DFT results

a single adsorbed tungsten atom on (110)-oriented molybdenum strained 3% in biaxial tension was studied in r2SCAN+rVV10, where its shortest distance to an Mo atom at the most stable adsorption site equals 2.41 angstrom, its adatom z coordinate at its ground-state site, with the clean surface's topmost atom at z = 0 equals 1.74 angstrom, its Bader charge in the ground-state adsorption site equals -0.24 e and its absolute Hirshfeld spin moment of the adatom at its most stable site equals 0.00 μB.